Relaxed structures from a DFT study of these cases:
- Ge2H6 adsorbed on amorphous HfO2 with 6.7 OH per nm²
- the reaction Ge2H6 → Ge2H5* + H* (with the H going to the surface's O) on amorphous HfO2 with 6.7 OH per nm²
- the reaction O-H* + Ge2H6 → O-GeH3* + GeH4 on amorphous HfO2 with 6.7 OH per nm²
- the reaction Ge2H6 → GeH3* + GeH3* on amorphous HfO2 with 6.7 OH per nm²
- the reaction Ge2H6 → GeH2(GeH3)* + H* on amorphous HfO2 with 6.7 OH per nm²

They can include metastable forms and reference structures, such as a clean host or a free molecule. Learned potentials proposed many of the starting structures, and made any amorphous part.

A slab (GeH16Hf28O63), relaxed in r2SCAN+rVV10 with the first 49 atoms held:
108
Lattice="11.0452 0 0 -0.3012 10.8186 0 0 0 32.5" pbc="T T F"
H 3.936 6.808 6
O 4.146 7.474 6.655
H 0.503 1.544 7.021
H 2.618 3.776 7.005
O 1.034 0.885 7.479
O 1.971 3.436 7.627
H 6.892 8.544 7.691
O 1.544 9.102 7.87
O 9.528 8.735 8.066
Hf 3.057 7.979 8.209
H 4.377 10.627 8.22
O 2.018 6.307 8.3
O 4.565 9.685 8.312
O 6.901 8.256 8.61
Hf -0.088 9.996 8.558
O 10.165 4.413 8.75
Hf 2.333 1.742 8.914
O 4.261 1.958 8.916
Hf 1.026 4.792 8.981
H 6.879 6.044 8.958
O 9.872 0.572 9.287
O 6.962 5.309 9.578
O 7.57 2.533 9.751
Hf 8.725 8.243 9.782
O 1.72 0.124 9.932
Hf 5.617 9.168 10.042
O 1.548 3.061 10.13
Hf 8.717 4.309 10.109
O 3.958 7.954 10.117
Hf 5.618 2.347 10.356
O 9.403 6.454 10.39
O 10.53 9.066 10.431
O 5.564 0.263 10.567
Hf 8.797 1.012 10.78
O 7.66 9.826 10.836
O 0.983 5.385 10.872
O 5.046 4.194 10.951
O 6.887 7.56 10.973
O 9.74 2.813 11.216
Hf 6.206 5.764 11.69
O 1.466 8.172 11.661
Hf 0.732 10.249 11.7
Hf -0.152 6.857 11.828
Hf 0.517 3.438 11.92
O 7.726 4.499 11.956
O 4.279 2.08 12.061
O 6.846 1.814 12.203
Hf 3.387 7.977 12.179
O 5.192 9.052 12.168
O 9.971 0.175 12.254
O 0.997 1.488 12.345
O 4.175 6.12 12.339
Hf 5.158 0.298 12.633
O 10.286 5.042 12.589
O 2.791 10.189 12.554
Hf 4.033 3.975 12.8
O 9.408 8.104 12.812
Hf 7.382 8.681 12.754
O 2.074 3.964 13.151
O 6.757 6.878 13.462
O 6.709 10.458 13.483
Hf 7.482 3.144 13.588
O 5.798 4.296 13.592
O 0.448 9.912 13.729
O 0.402 6.866 13.911
Hf 10.786 1.07 13.984
O -0.064 3.158 14.204
O 3.01 8.121 14.249
O 8.857 1.741 14.268
O 4.471 0.079 14.538
Hf 10.248 5.149 14.573
O 8.295 4.713 14.825
Hf 10.159 8.613 14.762
Hf 2.251 10.089 14.759
H 5.714 5 14.869
O 7.907 8.744 14.886
O 6.545 1.886 15.036
O 3.88 2.831 14.995
Hf 7.894 0.153 15.139
O 1.554 1.233 15.079
Hf 1.873 3.334 15.124
O 3.215 5.253 15.064
Hf 7.48 6.649 15.388
Hf 1.914 6.81 15.372
O 9.606 10.53 15.373
O 9.515 6.836 15.615
O 0.755 5.029 15.82
O 5.819 5.439 15.788
O 0.986 8.644 15.859
Hf 4.874 1.421 15.992
O 6.521 0.024 16.734
O 3.103 10.768 16.702
Hf 4.196 4.825 16.869
H 6.01 9.993 17.138
O 2.447 3.555 17.195
O 2.85 6.506 17.233
O 7.114 7.291 17.26
H 2.771 0.097 17.411
O 5.054 2.917 17.48
H 1.734 4.059 17.608
H 9.107 9.065 17.658
H 3.011 7.034 18.017
H 5.692 3.037 18.187
H 5.785 6.258 18.266
O 5.091 5.599 18.435
Ge 8.251 8.028 18.396
H 9.136 6.944 19.005
H 7.413 8.722 19.472

A slab (Ge2H20Hf28O63), relaxed in r2SCAN+rVV10 with the first 49 atoms held:
113
Lattice="11.0452 0 0 -0.3012 10.8186 0 0 0 32.5" pbc="T T F"
H 3.936 6.808 6
O 4.146 7.474 6.655
H 0.503 1.544 7.021
H 2.618 3.776 7.006
O 1.034 0.885 7.479
O 1.971 3.436 7.627
H 6.892 8.544 7.691
O 1.544 9.102 7.87
O 9.528 8.735 8.066
Hf 3.057 7.979 8.209
H 4.377 10.627 8.22
O 2.018 6.307 8.3
O 4.565 9.685 8.312
O 6.901 8.256 8.61
Hf -0.088 9.996 8.558
O 10.165 4.413 8.75
Hf 2.333 1.742 8.914
O 4.261 1.958 8.916
Hf 1.026 4.792 8.981
H 6.879 6.044 8.958
O 9.872 0.572 9.287
O 6.962 5.309 9.578
O 7.57 2.533 9.751
Hf 8.725 8.243 9.782
O 1.72 0.124 9.932
Hf 5.617 9.168 10.042
O 1.548 3.061 10.13
Hf 8.717 4.309 10.109
O 3.958 7.954 10.117
Hf 5.618 2.347 10.356
O 9.403 6.454 10.39
O 10.53 9.066 10.431
O 5.564 0.263 10.567
Hf 8.797 1.012 10.78
O 7.66 9.826 10.836
O 0.983 5.385 10.872
O 5.046 4.194 10.951
O 6.887 7.56 10.973
O 9.74 2.813 11.216
Hf 6.206 5.764 11.69
O 1.466 8.172 11.661
Hf 0.732 10.249 11.7
Hf -0.152 6.857 11.828
Hf 0.517 3.438 11.92
O 7.726 4.499 11.956
O 4.279 2.08 12.061
O 6.846 1.814 12.203
Hf 3.387 7.977 12.179
O 5.192 9.052 12.168
O 9.988 0.164 12.23
O 1.001 1.489 12.348
O 4.179 6.122 12.34
O 2.786 10.169 12.547
Hf 5.202 0.302 12.646
O 10.295 5.047 12.601
Hf 4.031 3.971 12.798
O 9.4 8.104 12.828
Hf 7.375 8.726 12.776
O 2.075 3.957 13.16
O 6.777 6.881 13.454
Hf 7.486 3.13 13.583
O 5.8 4.316 13.589
O 6.693 10.458 13.569
O 0.447 9.898 13.725
O 0.405 6.861 13.923
Hf 10.773 1.059 13.97
O 8.848 1.72 14.19
O -0.071 3.153 14.19
O 3.019 8.127 14.259
O 4.401 0.171 14.5
Hf 10.27 5.13 14.589
Hf 2.245 10.099 14.735
O 8.297 4.731 14.774
H 5.767 4.98 14.806
Hf 10.16 8.593 14.762
O 7.902 8.696 14.942
O 6.52 1.923 15.036
O 3.882 2.893 15.014
O 3.24 5.285 15.039
O 1.545 1.234 15.073
Hf 1.855 3.308 15.124
Hf 7.937 0.228 15.284
Hf 7.506 6.627 15.314
O 9.623 10.498 15.336
Hf 1.916 6.827 15.38
O 9.518 6.813 15.65
O 0.797 5.026 15.819
O 5.861 5.435 15.752
O 0.98 8.628 15.871
Hf 4.867 1.429 16.001
O 5.996 10.674 16.612
H 5.574 9.811 16.678
O 3.081 10.757 16.686
Hf 4.212 4.793 16.753
H 9.984 2.874 17.107
O 2.523 3.505 17.178
O 2.96 6.498 17.211
O 6.954 7.228 17.317
H 2.741 0.054 17.393
O 5.183 2.984 17.449
Ge 8.793 1.917 17.49
H 8.703 9.202 17.637
H 6.129 3.049 17.688
H 1.812 3.899 17.698
H 6.229 6.628 17.778
H 7.8 3.051 17.991
H 3.091 6.987 18.026
O 5.184 5.736 18.361
Ge 7.838 8.301 18.495
H 9.299 1.451 18.89
H 5.651 5.138 18.953
H 6.753 9.045 19.254
H 8.645 7.368 19.386
